DFT results

Task: estimate the optB88-vdW//rev-vdW-DF2 result for the surface reaction CH₂CHCH₂_ads → CH₂CCH₂_ads + H_ads on single-crystal Ru(0001) (remark: not checked against measurements).
Answer: surface reaction energy ΔE, each adsorbate in its own cell -0.12 eV